## monoclinic Si2SO3 [C2], C2 order with 54% unlike pairs
PBEsol results
calculated E_gap: 4.61 eV

## cubic La3Li3Bi4 [I-43d]
EV93 results
electron band mass: 0.38 m0

## trigonal TiPt3Se6Te2 [P3m1]
SCAN+rVV10 results
mean density of states in a window of roughly ±0.4 eV centred on EF: 0.289 states/eV per atom
degree of spin polarisation around EF: 18.45 %
largest single-site spin moment (m_max): 0.191 Bohr magnetons

## NaCaAs [F-43m]
PBEsol+D3 results
calculated lowest direct band-gap energy E_dir: 1.929 eV